DFT results

PBEsol ΔSCF on r2SCAN+rVV10 geometries run on Mo(110)-(2×1)-O (θ = 1/2, 3-fold hollow sites), surface Mo atom (bonded to O and 10 Mo, and to S of the adsorbate; 1.0 Å below the adsorbate-free surface's top heavy atom) beside intact adsorbed BuSH, at a coverage of 0.89/nm² (remark: its lab check passed, but had no case like this; at best metastable, as a reacted form is lower) finished: core-level Mo 3d5/2 binding energy (from the Fermi level, calibrated to one measured line) = 228.04 eV, core-level Mo 3d5/2 binding-energy shift (relative to the substrate's own line) = 0.15 eV